the monoclinic Sn$_{2}$Ge$_{3}$ (100) surface in C2/m (18.7 Å layer with hydrogen surface passivation) was studied in DFT-PBE, where its vacuum work function equals 4.43 eV.
Experiment gives undoped ZnSe (wurtzite, P63mc) a band gap of 2.8 eV (0 K, direct). Within DFT-PBE, a neutral zinc vacancy defect in wurtzite ZnSe in P6$_{3}$mc (36-atom supercell at +2% (0001) epitaxial strain) is found to have a computed width of the largest electronic gap close to E$_{F}$ of 1.159 eV and a computed highest occupied to lowest unoccupied eigenvalue gap of 0.000 eV.
Within rev-vdW-DF2, a neutral selenium vacancy defect (site 1 of 7) in trigonal Mo$_{4}$SSe$_{7}$ in P3m1 (pure-element reservoirs, 36-atom supercell) is found to have a formation energy E$_{f}$ of 2.89 eV.
Within MACE-MPA-0 (machine-learned potential), the (110) surface of Heusler MnCo2Si in Fm-3m (7.8 Å film) is found to have a surface energy σ of 1.96 J/m^2.
the tetragonal LaPd$_{2}$Ge$_{2}$ (100) surface in I4/mmm (4.4 Å slab) was studied in PBEsol+SOC, where its N(E) within ~0.2 eV of E$_{F}$ equals 0.844 states/eV per atom.
Substitutional tungsten on the vanadium site in orthorhombic VMoB$_{4}$ in Pmmm (on 1 of 4 sublattice sites) was studied in r2SCAN+SOC, where its N(E) within ~0.4 eV of E$_{F}$ equals 0.445 states/eV per atom.
Within DFT (r2SCAN), a neutral platinum vacancy defect (next to 6 In and 3 Y) in trigonal YPtIn in P31m (cell size N$_{atoms}$ = 27) is found to have a mean radial displacement of the defect's first coordination shell (positive outward) of -0.077 angstrom and a maximum atomic displacement in the host lattice of 0.315 angstrom.
the orthorhombic Ag$_{2}$SO$_{4}$ (010) surface (8.5 Å slab) was studied in DFT-PBEsol, where its surface energy σ equals 0.25 J/m^2.
A neutral Si vacancy (site 3 of 4) in W3MoSi8 in P2/m (24-atom cell, from the pure elements) was studied in DFT-PBE (remark: doubtful: it includes the strain energy of another functional's geometry), where its formation energy E$_{f}$ equals 2.55 eV.
Within PBE+D3(BJ), a neutral hydrogen interstitial defect in rock-salt SrO (O-rich limit, 32-atom supercell) (remark: doubtful: it includes the strain energy of another functional's geometry) is found to have a formation energy E$_{f}$ of 2.19 eV.
AgPtGa8 in C222 was studied in DFT (LDA), where its N(E) within ~0.4 eV of E$_{F}$ equals 0.362 states/eV per atom.
A neutral selenium antisite on the silicon site in a sheet of HgSiCSe (with +1.5% equibiaxial in-plane strain applied to a 36-atom cell) was studied in revPBE+D3(BJ), where its N(E) within ~0.4 eV of E$_{F}$ equals 0.243 states/eV per atom.
Within DFT (LDA), the orthorhombic RuB$_{2}$ (100) surface (7.1 Å slab) is found to have a N(E) within ~0.2 eV of E$_{F}$ of 0.316 states/eV per atom.
hexagonal TaMoC$_{2}$ in P$\bar{6}$m2 was studied in DFT (LDA), where its c$_{13}$ equals 176.4 GPa, its c$_{33}$ equals 855.6 GPa and its c$_{44}$ equals 175.7 GPa.
In the lab, GaAs (F-43m) shows a band gap of 1.5 eV (0 K). Within hybrid DFT (HSE06), GaAs in P3m1 is found to have a computed width of the largest electronic gap close to E$_{F}$ of 1.099 eV and a computed highest occupied to lowest unoccupied eigenvalue gap of 1.099 eV.
A neutral Hf vacancy (site 1 of 3) in HfZrN2 in Pm (24-atom cell) was studied in DFT (r2SCAN), where its N(E) within ~0.4 eV of E$_{F}$ equals 0.252 states/eV per atom.
A neutral selenium vacancy defect (next to 2 Sn and 1 Zr) in a sheet of ZrSnSe$_{4}$ (pure-element reservoirs, 36-atom supercell) was studied in DFT-PBE (remark: doubtful), where its formation energy E$_{f}$ equals 0.50 eV.
A neutral selenium vacancy defect in tetragonal Cd$_{2}$ZnSSe$_{2}$ in I$\bar{4}$m2 (cell size N$_{atoms}$ = 30) was studied in DFT (r2SCAN), where its computed width of the largest electronic gap close to E$_{F}$ equals 1.633 eV and its computed highest occupied to lowest unoccupied eigenvalue gap equals 1.633 eV.
Within DFT-PBEsol, cubic Ga$_{4}$SbAs$_{3}$ in P$\bar{4}$3m is found to have a ρ$_{calc}$ of 5.387 g/cm^3, a ⟨d$_{NN}$⟩ of 2.489 angstrom, an a-axis lattice constant of 5.777 angstrom, an average nearest-neighbor distance around As (CN = 4) of 2.475 angstrom and an average nearest-neighbor distance around Sb (CN = 4) of 2.585 angstrom.
In8O11N in P1 (close pair) was studied in SevenNet-0+D3(BJ) (machine-learned potential) (remark: doubtful: the cells may differ in a second way, such as a distortion that only some of them made, so their differences needn't come from the stated change), where its pair binding energy (negative = bound) equals 0.538 eV.
A neutral vanadium vacancy defect in rutile VO$_{2}$ (cell size N$_{atoms}$ = 24) was studied in DFT-PBEsol, where its N(E) within ~0.4 eV of E$_{F}$ equals 0.329 states/eV per atom, its near-E$_{F}$ spin polarization equals 51.93 %, its total spin moment per cell equals 2.92 μB and its highest spin moment of any atom equals 0.809 μB.
Within DFT (r2SCAN), Pb substituting for Al (site 2 of 5) in Al5P2As3 in R3m (1 in 20) (remark: doubtful: the moment doesn't fit the electron count, so bands are partly filled on this k-mesh) is found to have a computed width of the largest electronic gap close to E$_{F}$ of 0.699 eV and a computed highest occupied to lowest unoccupied eigenvalue gap of 0.000 eV.
Within SevenNet-l3i5+D3(BJ) (machine-learned potential), the rhombohedral InGaO$_{3}$ (0001) surface in R$\bar{3}$ (9.4 Å slab) is found to have a surface energy σ of 1.29 J/m^2.
monoclinic ScInAl$_{2}$N$_{4}$ in Pm was studied in DFT-PBE, where its average nearest-neighbor distance around Al (CN = 4) equals 1.935 angstrom.
A neutral silicon vacancy defect (next to 4 Si and 8 Ti) in orthorhombic NbTi$_{3}$Si$_{4}$ in Pmmm (cell size N$_{atoms}$ = 32) was studied in DFT (r2SCAN), where its N(E) within ~0.4 eV of E$_{F}$ equals 0.607 states/eV per atom.
Within DFT-PBE, rhombohedral MgCdTi$_{2}$O$_{6}$ in R3 (remark: doubtful) is found to have a m$_{e}$* of 2.84 m₀.
cubic Hf$_{2}$RuNi in Fm$\bar{3}$m was studied in SevenNet-l3i5 (machine-learned potential), where its c$_{44}$ equals 32.03 GPa, its Poisson's ratio (Hill) equals 0.423, its v$_{L}$ (polycrystal) equals 4.119 km/s, its transverse elastic wave velocity in the polycrystal equals 1.502 km/s and its elastic Debye temperature θ$_{D}$ equals 198.5 K.
Se substituting for As in Mg6As2BiSb in Fmm2 (1 in 10) was studied in DFT-PBE, where its a-axis lattice constant equals 8.911 angstrom, its lattice parameter b equals 9.341 angstrom, its unit-cell edge length c equals 13.28 angstrom, its doped-site bond distance d$_{avg}$, averaged over the 6 nearest neighbours equals 2.852 angstrom and its change in cell volume per atom equals 0.813 %.
Within PBE0, a neutral magnesium vacancy defect (site 3 of 3) in monoclinic Mg$_{5}$Se$_{2}$Te$_{3}$ in C2/m (cell size N$_{atoms}$ = 40) (remark: doubtful) is found to have a computed width of the largest electronic gap close to E$_{F}$ of 1.070 eV and a total spin moment per cell of 1.995 μB.
Within DFT (LDA), Ni substituting for Zn (site 1 of 2) in Mg3CdZn2O6 in P3m1 (1 in 6) (remark: doubtful: the moment doesn't fit the electron count, so bands are partly filled on this k-mesh) is found to have a computed width of the largest electronic gap close to E$_{F}$ of 0.454 eV and a computed highest occupied to lowest unoccupied eigenvalue gap of 0.000 eV.
Within DFT-PBEsol, the (11-20) surface of HfTa in R-3m (6.1 Å film) is found to have a vacuum work function of 3.42 eV.
Within DFT-PBE, rock-salt ZnO in Fm-3m is found to have a highest Γ-point phonon frequency of the simulation cell of 436.2 1/cm.